| crystal | space group | system | theory | remark | result |
|---|---|---|---|---|---|
| Ni2In2O7 (nickel indium oxide) | Fd-3m | temperature: 300 | Boltzmann equation in r2SCAN+U | - | orientation-averaged phonon thermal conductivity at T = 300 K from r²SCAN+U Boltzmann transport calculations 7.56 W/m·K; minimum over directions of the lattice thermal conductivity κ_l at 300 K from Boltzmann transport using r2SCAN with a Hubbard U correction 7.56 W/m·K; ratio of maximum to minimum directional lattice thermal conductivity at 300 K from the Boltzmann transport equation with r2SCAN+U 1.00; mean relative phonon linewidth at 300 K (BTE, r2SCAN+U) 2.07 %; relative contribution of phonon coherences to the lattice thermal conductivity at 300 K (BTE, r2SCAN+U) 9.67 % |
| Li-Pd compound Li3Pd2 | R-3m | - | rev-vdW-DF2 | - | net magnetization 0.0 μ_B/atom |
| (OF2)(PF5) | P-1 | - | BSE on r2SCAN | - | O K-edge XLD 24.11 Mb; BSE core-exciton binding energy of the first O K-edge peak 9.3 eV |
| NiAlSi | Cmce | (201) surface, no spin | DFT-r2SCAN | - | work function Φ 4.9 eV |
| Hf4CdGaC2 | P-6m2 | - | DFT-PBEsol | - | modulus of rigidity 70 GPa; E 180 GPa |
| NiZnAl4 | P4/mcc | spin-orbit: if heavy | DFT-r2SCAN | - | phonon-limited resistivity along the most conductive direction at 300 K 8.04 μΩ·cm; electrical resistivity anisotropy ratio (max/min) 1.20; r2SCAN Ziman electron-phonon resistivity at 77 K, SOC-corrected where applicable 1.24 μΩ·cm; r2SCAN phonon-limited temperature coefficient of resistivity α at 300 K with any correction for spin-orbit coupling 0.374 % per K; τ_Drude (300 K, r2SCAN, SOC-corrected where applicable) 10.2 fs; ħω_p (r2SCAN, incl. any SOC correction) 7.52 eV |
| CuGeAsTe | P21/c | - | r2SCAN+rVV10 | - | bulk elastic modulus 31 GPa |
| ordered Hf0.5Ti0.5V2 | R3m | - | DFT-r2SCAN | the magnetic order is undecided | largest local moment 1.26 μB; volume magnetization μ_0M 0.02 T; unsigned degree of spin polarisation at E_F 5 %; energy of the lowest non-ferromagnetic order relative to the ferromagnetic state -16 meV per magnetic atom |
| chalcopyrite In0.5Ga0.5P | - | - | ensemble Monte Carlo (on r2SCAN's valleys corrected by HSE06) | - | drop in electron drift velocity from its peak to its value at twice the peak field 25 %; maximum electron drift velocity 1.67 10⁷ cm/s; applied field needed to bring electrons to 90% of their highest drift velocity 7.2 kV/cm; Monte Carlo electron mobility along the field 3500 cm²/(V s); electric field at peak electron drift velocity 10 kV/cm; average electron energy at 100 kV/cm 0.458 eV |
| LiAg2SbS4 | I-42m | - | DFT-r2SCAN | - | V/N 24 Å³/atom |
| Ta3Te4 (tantalum telluride) | P63/m | - | r2SCAN+rVV10 | - | mass density 9.70 g cm⁻³; signed distance to the hull of all other phases (positive above) 56 meV/atom; cohesive energy per atom 5.29 eV per atom; density of states at the Fermi energy 0.41 per eV per atom |
| Pb3BiAuS5 | Cm | - | rev-vdW-DF2 | - | formation energy from the elements -0.4 eV per atom |